| compound | system | functional | remark | result |
|---|---|---|---|---|
| PbZrO3/LaY0.5Al0.5O3 heterojunction, (001) orientation, at the in-plane lattice constant of PbZrO3 | - | a dielectric-dependent hybrid+SOC | - | Ev(PbZrO3) - Ev(LaAl0.5Y0.5O3) 0.831 eV; theoretical Eg(PbZrO3) 3.495 eV; theoretical Eg(LaAl0.5Y0.5O3) 6.492 eV |
| Al0.8La0.2O1.5 in contact with GaN | - | r2SCAN with hybrid band edges | a learned potential made the glass | ΔEv (barrier for holes) 1.233 eV |
| (010)-oriented TiGe2 contact on (001)-oriented germanium, with arsenic substituted for germanium at the interface | 1.24×10¹⁴ per cm² | DFT-r2SCAN | the Fermi level reaches a band edge; an idealized interface; this method failed its lab check | n-type SBH 0.32 eV; valence-band Schottky barrier 0.03 eV |
| L12 CuAu3(110) deposited on tetragonal MnIr(110) | - | r2SCAN+rVV10 | - | work per unit area to separate the interface into two free surfaces 3.68 J m-2; shortest interatomic distance across the interface 2.54 Å; ΔΦ (CuAu3 relative to MnIr) -0.11 eV |
| ZrNI/HfS2 van der Waals heterostructure | - | r2SCAN+rVV10 with HSE06 band edges | - | Ec(ZrNI) - Ec(HfS2) 0.653 eV |
| In0.5625Ga0.4375As0.875P0.125/InP0.6875As0.3125 heterojunction, (110) orientation, at the in-plane lattice constant of GaAs0.4375Sb0.5625 | - | HSE06+SOC | - | Ec(InAs0.3125P0.6875) - Ec(In0.5625Ga0.4375As0.875P0.125) 0.174 eV; Ev(In0.5625Ga0.4375As0.875P0.125) - Ev(InAs0.3125P0.6875) 0.214 eV; theoretical Eg(In0.5625Ga0.4375As0.875P0.125) 0.645 eV; theoretical Eg(InAs0.3125P0.6875) 1.032 eV |
| interface between Pt3Sn(111) and layered boron nitride-type BN(0001) | - | r2SCAN+rVV10 | this method failed its lab check | reversible work per unit area to separate the interface into two free surfaces 0.47 J m-2; min(W_sep, 2γ_metal) 0.47 J m-2; contact angle (CA) 137 ° |
| Fm-3m Ir(110) on Cm ScAl3N4(010) [wurtzite (11-20)] | - | r2SCAN+rVV10 | this method failed a lab check: work of separation | work per unit area to separate the interface into two free surfaces 3.21 J m-2 |